Simulation summary

previously adsorbate-free (111) face of Cu₂O loaded with 4.8 HCl per square nanometer, surface unit cell of 1.24 nm² by r2SCAN+rVV10 (remark: a rebuilt layer, which a real surface needn't reach; from a provisional projection) → Cl-Cu ICOHP (avg.), added Cl attached to 1 Cu -3.24 eV, average Cl–Cu ICOBI of added Cl atoms coordinated to 1 Cu 0.48